Task: estimate the optB88-vdW//r²SCAN+rVV10 result for the reaction RuO4 → RuO3* + O* at a full inhibitor layer of 1,3-dimethylimidazol-2-ylidene (bound by IMe → C5H7N2* + ½ H2; 3.4 per nm²), less one molecule per cell, on TiN (100), bare (1.78 nm² surface unit cell) (remark: not checked against measurements; its electronic state is in doubt; other bonds change too).
Answer: ΔE, separated reactants → adsorbed products -7.96 eV

Task: estimate the rev-vdW-DF2 result for a substitutional In atom in the top layer of Pd(100) (remark: this method missed its lab check on pure metals).
Answer: ΔE$_{sub}$ (In from InH$_{3}$(g) − 3/2 H$_{2}$(g), Pd to Pd(s)) -4.33 eV and segregation energy E$_{seg}$ with respect to the same type of site at a depth of 3.9 Å (negative if this site is favoured) -0.32 eV

Q: What does HSE06 on r²SCAN+rVV10 geometries give for (Ca, Hf) co-doped layered hexagonal GaN with 4.17% Ca and 4.17% Hf on the cation sites, layers held flat (fully relaxed, single Ga$_{44}$Ca$_{2}$Hf$_{2}$N$_{48}$ SQS) (remark: not checked against measurements)?
A: The energy relative to the wurtzite phase is 414.9 meV per formula unit.

Task: estimate the harmonic transition-state theory on r²SCAN+rVV10//rev-vdW-DF2 result for the reaction Ru(acac)2(CO)* → Ru(acac)2* + CO* on Ru(10-11) (acac: acetylacetonate) (remark: the same calculation in rev-vdW-DF2 missed its lab check on barriers; an earlier saddle may be higher; no saddle was found on the path).
Answer: decadic logarithm of the forward rate coefficient in s⁻¹ at 200 °C 9.8, decadic logarithm of the forward rate coefficient in s⁻¹ at 300 °C 10.7, decadic logarithm of the forward rate coefficient in s⁻¹ at 400 °C 11.3 and lg(k$_{rev}$/s⁻¹) at 300 °C, site-normalised, unit coverages 10.3